Computed values

gas-phase reaction Rh(Me-amd)(CO)2 + PH3 → Rh(PH2)(CO)2 + HMe-amd, HMe-amd: N,N'-dimethylacetamidine, Me-amd: N,N'-dimethylacetamidinate by transition-state theory with Eckart tunneling on ωB97M-V//ωB97X-D3(BJ) (remark: this method missed its lab check on rates) -> log10 of the reaction probability per collision (100 °C, high-pressure limit) -10.6, log10 of the reaction probability per collision (200 °C, high-pressure limit) -9.3, log10 of the reaction probability per collision (300 °C, high-pressure limit) -8.5, log10 of the reaction probability per collision (400 °C, high-pressure limit) -7.9
gas-phase protolysis Pt(MeCp)(CH3)3 + PH3 → Pt(MeCp)(CH3)2(PH2) + CH4 by transition-state theory with Eckart tunneling on ωB97M-V//ωB97X-D3(BJ) (remark: this method missed its lab check on rates) -> log10 of the reaction probability per collision (100 °C, high-pressure limit) -28.6, log10 of the reaction probability per collision (200 °C, high-pressure limit) -23.6, log10 of the reaction probability per collision (300 °C, high-pressure limit) -20.2, log10 of the reaction probability per collision (400 °C, high-pressure limit) -17.8
the gas-phase reaction Si(OCH3)3(CH2CH2CH3) + cyclo[NHSiH2NHSiH2] → Si(OCH3)2(CH2CH2CH3)(NHSiH2NHSiH2OCH3), second reactant: a molecular model of a silazane ring of two Si; surface modeled: silicon nitride by transition-state theory with Eckart tunneling on ωB97M-V//ωB97X-D3(BJ) (remark: not checked against measurements; a structure keeps a stray imaginary mode; a lower saddle may exist) -> log10 of the reaction probability per collision (100 °C, high-pressure limit) -10.9, log10 of the reaction probability per collision (200 °C, high-pressure limit) -10.3, log10 of the reaction probability per collision (300 °C, high-pressure limit) -9.9, log10 of the reaction probability per collision (400 °C, high-pressure limit) -9.6
gas-phase conversion of Ta(CH3O)2I3 to Ta(CH3O)3I2 via protonolysis by CH3OH with release of HI by transition-state theory with Eckart tunneling on ωB97M-V//ωB97X-D3(BJ) (remark: this method missed its lab check on rates; overstated, as the saddle lies below the reactants) -> log10 of the reaction probability per collision (100 °C, high-pressure limit) -5.1, log10 of the reaction probability per collision (200 °C, high-pressure limit) -5.2, log10 of the reaction probability per collision (300 °C, high-pressure limit) -5.3, log10 of the reaction probability per collision (400 °C, high-pressure limit) -5.3
gas-phase oxidative addition of HCl to the rhodium complex Rh(hfac)(CO)2, yielding RhH(hfac)Cl(CO)2, hfac: hexafluoroacetylacetonate by transition-state theory with Eckart tunneling on ωB97M-V//ωB97X-D3(BJ) (remark: this method missed its lab check on rates; may be far slower at low pressure) -> log10 of the reaction probability per collision (100 °C, high-pressure limit) -16.9, log10 of the reaction probability per collision (200 °C, high-pressure limit) -14.1, log10 of the reaction probability per collision (300 °C, high-pressure limit) -12.3, log10 of the reaction probability per collision (400 °C, high-pressure limit) -11.0
gas-phase reaction MoH2Cp2 + Si(NH2)4 → MoH(NHSi(NH2)3)Cp2 + H2, second reactant: a molecular model of an amino group; surface modeled: silicon nitride by transition-state theory with Eckart tunneling on ωB97M-V//ωB97X-D3(BJ) (remark: not checked against measurements) -> log10 of the reaction probability per collision (100 °C, high-pressure limit) -45.4, log10 of the reaction probability per collision (200 °C, high-pressure limit) -37.0, log10 of the reaction probability per collision (300 °C, high-pressure limit) -31.5, log10 of the reaction probability per collision (400 °C, high-pressure limit) -27.6
gas-phase conversion of TaHCl4 to TaH2Cl3 via protonolysis by H2 with release of HCl by transition-state theory with Eckart tunneling on ωB97M-V//ωB97X-D3(BJ) (remark: this method missed its lab check on rates) -> log10 of the reaction probability per collision (100 °C, high-pressure limit) -21.9, log10 of the reaction probability per collision (200 °C, high-pressure limit) -17.9, log10 of the reaction probability per collision (300 °C, high-pressure limit) -15.3, log10 of the reaction probability per collision (400 °C, high-pressure limit) -13.5
the gas-phase ligand exchange HfI4 + GeH4 → HfHI3 + GeH3I by transition-state theory with Eckart tunneling on ωB97M-V//ωB97X-D3(BJ) (remark: not checked against measurements) -> log10 of the reaction probability per collision (100 °C, high-pressure limit) -21.5, log10 of the reaction probability per collision (200 °C, high-pressure limit) -17.8, log10 of the reaction probability per collision (300 °C, high-pressure limit) -15.4, log10 of the reaction probability per collision (400 °C, high-pressure limit) -13.6
gas-phase ligand-exchange reaction TiHBr3 + SiH4 → TiH2Br2 + SiH3Br by transition-state theory with Eckart tunneling on ωB97M-V//ωB97X-D3(BJ) (remark: not checked against measurements) -> log10 of the reaction probability per collision (100 °C, high-pressure limit) -17.2, log10 of the reaction probability per collision (200 °C, high-pressure limit) -14.4, log10 of the reaction probability per collision (300 °C, high-pressure limit) -12.5, log10 of the reaction probability per collision (400 °C, high-pressure limit) -11.2
gas-phase ligand-exchange reaction SiF4 + TiCl4 → SiClF3 + TiCl3F by transition-state theory with Eckart tunneling on ωB97M-V//ωB97X-D3(BJ) (remark: not checked against measurements) -> log10 of the reaction probability per collision (100 °C, high-pressure limit) -17.3, log10 of the reaction probability per collision (200 °C, high-pressure limit) -14.6, log10 of the reaction probability per collision (300 °C, high-pressure limit) -12.8, log10 of the reaction probability per collision (400 °C, high-pressure limit) -11.6
the gas-phase ligand exchange Al(C2H5)2Cl + Zn(C2H5)2 → Al(C2H5)3 + Zn(C2H5)Cl by transition-state theory with Eckart tunneling on ωB97M-V//ωB97X-D3(BJ) (remark: not checked against measurements; overstated, as the saddle lies below the reactants) -> log10 of the reaction probability per collision (100 °C, high-pressure limit) -4.8, log10 of the reaction probability per collision (200 °C, high-pressure limit) -5.1, log10 of the reaction probability per collision (300 °C, high-pressure limit) -5.3, log10 of the reaction probability per collision (400 °C, high-pressure limit) -5.5
gas-phase conversion of In(CH3)3 to In(CH3)2(OOH) via protonolysis by H2O2 with release of CH4 by transition-state theory with Eckart tunneling on ωB97M-V//ωB97X-D3(BJ) (remark: this method missed its lab check on rates) -> log10 of the reaction probability per collision (100 °C, high-pressure limit) -8.8, log10 of the reaction probability per collision (200 °C, high-pressure limit) -8.0, log10 of the reaction probability per collision (300 °C, high-pressure limit) -7.5, log10 of the reaction probability per collision (400 °C, high-pressure limit) -7.0
the gas-phase oxidative addition Ru(CH2CHCH2)2 + SiH2Cl2 → Ru(CH2CHCH2)2(SiH2Cl)Cl by transition-state theory with Eckart tunneling on ωB97M-V//ωB97X-D3(BJ) (remark: this method missed its lab check on rates; overstated, as the saddle lies below the reactants; may be far slower at low pressure) -> log10 of the reaction probability per collision (100 °C, high-pressure limit) -0.4, log10 of the reaction probability per collision (200 °C, high-pressure limit) -1.5, log10 of the reaction probability per collision (300 °C, high-pressure limit) -2.4, log10 of the reaction probability per collision (400 °C, high-pressure limit) -3.0
gas-phase reaction Al(N(CH3)2)3 + O → Al(CH3NCH2)(N(CH3)2)2 + OH by transition-state theory with Eckart tunneling on ωB97M-V//ωB97X-D3(BJ) (remark: in ωB97M-V at 300 °C it's limited by collisions, so only an upper bound; overstated, as the saddle lies below the reactants; the pair may be trapped as a complex) -> log10 of the reaction probability per collision (100 °C, high-pressure limit) 0.0, log10 of the reaction probability per collision (200 °C, high-pressure limit) 0.0, log10 of the reaction probability per collision (300 °C, high-pressure limit) 0.0, log10 of the reaction probability per collision (400 °C, high-pressure limit) 0.0
gas-phase conversion of Ta(CH3O)Cl4 to Ta(CH3O)2Cl3 via protonolysis by CH3OH with release of HCl by transition-state theory with Eckart tunneling on ωB97M-V//ωB97X-D3(BJ) (remark: this method missed its lab check on rates; overstated, as the saddle lies below the reactants) -> log10 of the reaction probability per collision (100 °C, high-pressure limit) -3.8, log10 of the reaction probability per collision (200 °C, high-pressure limit) -4.2, log10 of the reaction probability per collision (300 °C, high-pressure limit) -4.4, log10 of the reaction probability per collision (400 °C, high-pressure limit) -4.5
gas-phase conversion of BCl2OH to BCl(OH)2 via protonolysis by H2O with release of HCl by transition-state theory with Eckart tunneling on ωB97M-V//ωB97X-D3(BJ) (remark: this method missed its lab check on rates) -> log10 of the reaction probability per collision (100 °C, high-pressure limit) -10.7, log10 of the reaction probability per collision (200 °C, high-pressure limit) -9.4, log10 of the reaction probability per collision (300 °C, high-pressure limit) -8.5, log10 of the reaction probability per collision (400 °C, high-pressure limit) -7.9
gas-phase conversion of CuI to Cu(SiCl3) via silylation by SiHCl3 with release of HI by transition-state theory with Eckart tunneling on ωB97M-V//ωB97X-D3(BJ) (remark: not checked against measurements) -> log10 of the reaction probability per collision (100 °C, high-pressure limit) -16.1, log10 of the reaction probability per collision (200 °C, high-pressure limit) -13.5, log10 of the reaction probability per collision (300 °C, high-pressure limit) -11.8, log10 of the reaction probability per collision (400 °C, high-pressure limit) -10.6
gas-phase protolysis TaH2Cp2(OH) + H2O → TaHCp2(OH)2 + H2 by transition-state theory with Eckart tunneling on ωB97M-V//ωB97X-D3(BJ) (remark: this method missed its lab check on rates; part of the path wasn't followed, so the barrier may be higher) -> log10 of the reaction probability per collision (100 °C, high-pressure limit) -17.4, log10 of the reaction probability per collision (200 °C, high-pressure limit) -14.7, log10 of the reaction probability per collision (300 °C, high-pressure limit) -12.9, log10 of the reaction probability per collision (400 °C, high-pressure limit) -11.6
gas-phase protolytic release of EtCpH from (EtCp)Rh(CO)2 by CH3CH2OH, leaving Rh(CH3CH2O)(CO)2, EtCpH: 1-ethylcyclopentadiene by transition-state theory with Eckart tunneling on ωB97M-V//ωB97X-D3(BJ) (remark: this method missed its lab check on rates) -> log10 of the reaction probability per collision (100 °C, high-pressure limit) -20.9, log10 of the reaction probability per collision (200 °C, high-pressure limit) -17.5, log10 of the reaction probability per collision (300 °C, high-pressure limit) -15.5, log10 of the reaction probability per collision (400 °C, high-pressure limit) -14.1
gas-phase conversion of Ta(NH2)2Cl3 to Ta(NH2)3Cl2 via protonolysis by NH3 with release of HCl by transition-state theory with Eckart tunneling on ωB97M-V//ωB97X-D3(BJ) (remark: this method missed its lab check on rates) -> log10 of the reaction probability per collision (100 °C, high-pressure limit) -10.2, log10 of the reaction probability per collision (200 °C, high-pressure limit) -9.0, log10 of the reaction probability per collision (300 °C, high-pressure limit) -8.2, log10 of the reaction probability per collision (400 °C, high-pressure limit) -7.7
gas-phase protolysis WHCp2(OH) + H2O → WCp2(OH)2 + H2 by transition-state theory with Eckart tunneling on ωB97M-V//ωB97X-D3(BJ) (remark: this method missed its lab check on rates) -> log10 of the reaction probability per collision (100 °C, high-pressure limit) -30.0, log10 of the reaction probability per collision (200 °C, high-pressure limit) -24.4, log10 of the reaction probability per collision (300 °C, high-pressure limit) -20.8, log10 of the reaction probability per collision (400 °C, high-pressure limit) -18.3
gas-phase reaction Ir(hfac)(CO)2 + AlCl3 → IrCl(CO)2 + Al(hfac)Cl2, hfac: hexafluoroacetylacetonate by transition-state theory with Eckart tunneling on ωB97M-V//ωB97X-D3(BJ) (remark: not checked against measurements; overstated, as the saddle lies below the reactants) -> log10 of the reaction probability per collision (100 °C, high-pressure limit) 0.0, log10 of the reaction probability per collision (200 °C, high-pressure limit) -0.5, log10 of the reaction probability per collision (300 °C, high-pressure limit) -1.5, log10 of the reaction probability per collision (400 °C, high-pressure limit) -2.3
the gas-phase protolysis SiHCl2OCH3 + CH3OH → SiHCl(OCH3)2 + HCl by transition-state theory with Eckart tunneling on ωB97M-V//ωB97X-D3(BJ) (remark: this method missed its lab check on rates; part of the path wasn't followed, so the barrier may be higher) -> log10 of the reaction probability per collision (100 °C, high-pressure limit) -12.2, log10 of the reaction probability per collision (200 °C, high-pressure limit) -10.8, log10 of the reaction probability per collision (300 °C, high-pressure limit) -9.9, log10 of the reaction probability per collision (400 °C, high-pressure limit) -9.2
the gas-phase reaction Ru(C2H5)Cp(CO)2 + Si(NH2)(OSiH3)3 → Ru(NH2)Cp(CO)2 + Si(OSiH3)3(CH2CH3), second reactant: a molecular model of an amino group on oxide; surface modeled: silicon oxynitride by transition-state theory with Eckart tunneling on ωB97M-V//ωB97X-D3(BJ) (remark: not checked against measurements; part of the path wasn't followed, so the barrier may be higher) -> log10 of the reaction probability per collision (100 °C, high-pressure limit) -41.7, log10 of the reaction probability per collision (200 °C, high-pressure limit) -34.8, log10 of the reaction probability per collision (300 °C, high-pressure limit) -30.3, log10 of the reaction probability per collision (400 °C, high-pressure limit) -27.0